polar orthorhombic (Pca21) Hf0.5Zr0.5O2 with uncompensated vacancies on 1.56% of the O sites, clamped to the polar phase's (001) plane at +2% biaxial strain, in its own lowest orientation, one quasi-random Hf16Zr16O63 cell; r2SCAN+rVV10; effective coordination number around Hf 6.6; mean interatomic distance from Hf to its bonded neighbors 2.141 Å; effective coordination number around Zr 6.4; mean interatomic distance from Zr to its bonded neighbors 2.152 Å; effective coordination number around O 3.4; mean interatomic distance from O to its bonded neighbors 2.146 Å